Calculated properties

We ran HSE on the S_O–V_Si complex in low quartz (silica) (charge +1, spin 1/2, about C1 symmetry, nucleus: O with 2 Si at 1.61 to 1.62 Å, 3.5 Å from the atom with the most spin) (remark: this charge is never the stable one) and found that its p contribution to the site's PAW-sphere spin magnetisation is 0.003 electrons.
We ran r2SCAN + one-dimensional multiphonon theory with HSE06 coupling on the Al_Ga–V_Zn complex in IGZO [P2/m] (ordered-cation model, N↑ − N↓ equivalent to 1 μB at q = +1 and 0 μB at q = 0) (remark: one charge is never the lowest (negative U); the spin is unsure; from an extrapolated curve; such values missed their lab check badly, and real capture can be far faster) and found that its hole trapping cross-section at 300 K, direct multiphonon mechanism, trap charge 0 before capture is 1.3e-15 cm².
We ran HSE06 + one-dimensional multiphonon theory on Ga_P in gallium phosphide (total magnetic moment 3 μB for q = +1 and 2 μB for q = 0) (remark: the spin is unsure; such values missed their lab check badly, and real capture can be far faster) and found that its hole trapping cross-section at 300 K, direct multiphonon mechanism, trap charge 0 before capture is 1.4e-14 cm², its hole trapping cross-section at 150 K, direct multiphonon mechanism, trap charge 0 before capture is 1.2e-14 cm², its hole trapping cross-section at 450 K, direct multiphonon mechanism, trap charge 0 before capture is 1.4e-14 cm², its direct multiphonon hole capture coefficient at 300 K for the defect in charge state 0 is 2e-07 cm³/s and its local Arrhenius activation energy of the cross-section for capturing a hole at charge 0, near 300 K is 0.00 eV.
We ran r2SCAN-D4/SMD//B3LYP-D4 with 12 explicit outer waters on [Ca(C4H5O6)(H2O)7]⁺(aq) ⇌ [Ca(C4H4O6)(H2O)5](aq) + 2 H2O + H⁺(aq) (ligand, in any protonation state: L-tartrate) (remark: the same calculation in ωB97M-V/SMD missed its lab check; the method's mean absolute error on like measurements is 2.6 log units) and found that its negative base-10 logarithm of the acid dissociation constant at 25 °C is -2.4.
We ran r2SCAN+rVV10//rev-vdW-DF2 on SiCl4 on Si-terminated PtSi(011) (cell axes b < a < c) pre-covered with 10.1 Pt/nm² (surface cell area 1.58 nm²) (remark: the same calculation in rev-vdW-DF2 missed its lab check on clean surfaces) and found that its chemisorption or physisorption energy (negative if bound) is -0.81 eV.
When the recoil ejection of F from the surface of hydroxylated monoclinic HfO2(001), with 7.6 bridging OH per nm², then modified (added HF: 0.9 per nm²) (1.06 nm² slab at 0 K, F launched at 8.409 eV along the outward normal from 0.08 Å below the top atom, 1 bond to substrate Hf, single run) is calculated with r2SCAN molecular dynamics (remark: the fragment may still share charge with the slab where its flight was stopped), the potential energy gain after 5.95 fs is 0.99 eV, the potential energy gain after 12.42 fs is 2.25 eV, the potential energy gain after 18.31 fs is 3.05 eV, the potential energy gain after 25.99 fs is 3.78 eV, the potential energy gain after 34.31 fs is 4.37 eV and the potential energy gain after 41.67 fs is 4.77 eV.
When Ru_Ti in rutile titanium dioxide [P42/mnm] (charge +2, spin 1, about C2 symmetry, nucleus: Ru with 6 O at 1.80 to 2.07 Å, part of the defect and with the most spin) is calculated with r2SCAN on HSE06 geometries (remark: transition-metal guests' couplings missed their lab check; the orbital term is left out, and may be large), the isotropic hyperfine coupling constant a_iso for ruthenium-101 is 65.0 MHz and the axial HFC constant b for Ru-101 (A_parallel = a + 2b) is -13.4 MHz.
When a single W adatom on Pb-substituted Mo(110) (Pb in 1/4 of the top layer) is calculated with r2SCAN+rVV10 (remark: this method missed its lab check on metal adatoms; the added element's arrangement is assumed; one such structure, met by chance), the adsorption energy relative to the gas-phase atom after incorporation into or restructuring of the surface is -8.380 eV.
We ran r2SCAN+rVV10 on the etch step (*Ge)2(*SiCl)GeCl → (*Ge)2GeCl2 + *Si (Cl moving from its neighbour; once the site has reacted with 1 Cl2) on unpassivated Si0.5Ge0.5(100), p(2×2) buckled-dimer reconstruction (1.22 nm² surface cell) (remark: this method missed its lab check on barriers; one random arrangement of the alloy) and found that its reaction barrier is 2.03 eV.
When the etch step (*Ge)2GeF2 → the surface without it + GeF2(g) (GeF2 leaving; once the site has reacted with 1 HF) on H/Ge(111) at a coverage of one H on every top-layer Ge atom (1.25 nm² surface cell) is calculated with r2SCAN+rVV10, the change in outward dipole moment per cell after the reaction step and removal of any gaseous product, relative to the surface before the step is 0.30 e Å.
We ran rev-vdW-DF2 on a 4-layer stack of H-MoTe2 in AbA CaC AbA BcB stacking (sites lettered from the bottom, anions in capitals) (remark: not checked against measurements; sensitive to the choice of valence shells) and found that its per-interface interlayer cohesive energy is 22.77 meV/Å^2.
When Ti at the Σ5 (310)[001] symmetric tilt boundary in body-centred cubic W (sitting substitutionally on W positions, solute excess counted as 1.26 solute atoms per nm²) is calculated with PBEsol + SOC + Landauer transport (remark: the same calculation in r2SCAN missed its lab check on pure metals' clean boundaries; the solute hardly binds there; the solute's site lies off the boundary plane; may not be converged), the added area-specific resistance vs. the undoped boundary is 0.090 fΩ m², the specific resistance is 1.33 fΩ m², the electron reflection coefficient R (mean) is 51.7 % and the Landauer–Büttiker conductance per unit area is 0.3895 ×10¹⁵ S/m².
We ran binary-encounter-Bethe (BEB) theory on Hartree-Fock orbitals with an ωB97M-V threshold on gaseous Al(OMe) (name: methoxoaluminium) (remark: this method missed its lab check) and found that its peak value of the total electron ionisation cross-section Q_ion is 7.55 Å².
We ran HISS on As on Ga's site with added H near the interface of Al2O3 on cation-terminated In0.5Ga0.5As(001) (3.1 Å beneath interface 1 in In0.5Ga0.5As, upper cation-terminated (001) In0.5Ga0.5As–Al2O3 interface) (remark: one site in one model; the defect moves or rebonds away from this site; its depth differs with its charge; not checked against measurements) and found that its Eb(H) at constant q = 0 (vs. free H atom, Eb > 0 means bound) is 1.59 eV.
We ran PBE0-D3(BJ)//ωB97X-D3(BJ) on the reactant-side complex (gas-phase oxidative addition, Mo(C6H6)(CO)2 + H2O → MoH(C6H6)(OH)(CO)2) (singlet spin state) (remark: not checked against measurements) and found that its enthalpy at 298 K with respect to the infinitely separated reactants is -74.9 kJ mol⁻¹.
When [Ni(NH3)6]³⁺ in aqueous solution (octahedral, S = 1/2) is calculated with ωB97M-V/SMD//B3LYP-D4 with no outer waters, the lowest Ni–N(ammine) Wiberg bond index is 0.23 and the largest Wiberg bond order between Ni and an ammine ligand is 0.39.
When the protolytic equilibrium [Pt(C2O4)(H2O)2] ⇌ [Pt(C2O4)(OH)(H2O)]⁻ + H⁺ in aqueous medium (ligand, in any protonation state: oxalate) is calculated with ωB97M-V/SMD//B3LYP-D4 with no outer waters and a literature proton hydration energy (remark: this method missed its lab check; the method's mean absolute error on like measurements is 4.1 log units), the negative base-10 logarithm of the acid dissociation constant at 25 °C is 2.5 and the ΔrG° at 25 °C is 14.3 kJ mol⁻¹.
We ran DD-PBE0 on HSE06 geometries on Ge on Al's site next to Hf on Al's site in wurtzite AlN [P63mc] (charge +1, spin 1/2, about C1 symmetry, nucleus: Al with 4 N at 1.87 to 1.90 Å, 3.15 Å from the atom with the most spin) (remark: this charge is never the stable one) and found that its ²⁷Al CQ is -2.80 MHz and its Voronoi spin population of the atom is 0.010 electrons.
We ran PBEsol on HSE06 geometries on a substitutional Mg impurity at the Si site adjacent to a substitutional vanadium impurity at the Si site in 4H-silicon carbide (4H polytype, charge +1, spin 1, on the hexagonal site of Si and the quasi-cubic site of Si, about Cs symmetry, nucleus: Mg with 4 C at 2.09 to 2.16 Å, part of the defect, 2.12 Å from the atom with the most spin) (remark: the isotropic part lacks core polarization) and found that its ²⁵Mg Fermi contact term a_iso is 2.95 MHz and its ²⁵Mg axial hyperfine parameter b (A∥ = a + 2b) is 1.23 MHz.
We ran RPBE on Sb transport along the Σ11 (113)/[1-10] symmetric tilt grain boundary in face-centred cubic Ir (remark: the same calculation in r2SCAN missed its lab check) and found that its ΔE_sub of Sb relative to the most stable Sb state there is 0.00 eV and its energy of substitutional Sb paired with an Ir-site vacancy, relative to the lowest-energy Sb state there is 0.48 eV.
We ran PBEsol ΔSCF on HSE06 geometries on a C atom (bonded to 3 Si at 1.80 to 1.82 Å; 1.9 Å from the defect's centre; 3.4 Å into the 4H-SiC from the interface at the C face (000-1) of 4H-SiC) at interstitial H (charge -1; 2.1 Å into the 4H-SiC from the interface at the C face (000-1) of 4H-SiC) in a stack of SiO2 (nitrided) on SiC (4H polytype, polar planes) (remark: atoms' shifts narrowly missed their lab check; one small model of the interface) and found that its C 1s core-level shift (CLS) referenced to the same atom in the defect-free cell is -1.84 eV, its C 1s binding-energy shift excluding final-state screening, vs. the same atom with no defect is -1.65 eV and its core-hole screening contribution to the C 1s shift with respect to the same atom in the absence of the defect is -0.19 eV.
We ran HSE on a regular Si-Si bond with added H and OH near the interface of SiO2 on Si0.75Ge0.25(001) strained to Si (depth in Si0.75Ge0.25 = 1.6 Å, relative to interface 1) (remark: one site in one model; its depth differs with its charge) and found that its net magnetic moment (spin only) in charge state +1 is 1 μ_B and its maximum Hirshfeld spin moment on a single atom (Ge), charge state +1 is 0.51 μ_B.
We ran r2SCAN+rVV10 on OH on Se's site in free-standing monolayer SnSe (puckered) (remark: not checked against measurements) and found that its formation energy when neutral (from O2 gas, H2 gas and solid Se) is -0.84 eV.
We ran PBE0-D3(BJ)//ωB97X-D3(BJ) on the reactant complex of the gas-phase oxidative addition Ru(tmm)(CO)2 + SiHCl3 → RuH(SiCl3)(tmm)(CO)2 (singlet; tmm: trimethylenemethane) (remark: not checked against measurements) and found that its enthalpy at 298 K with respect to the infinitely separated reactants is -59.2 kJ mol⁻¹.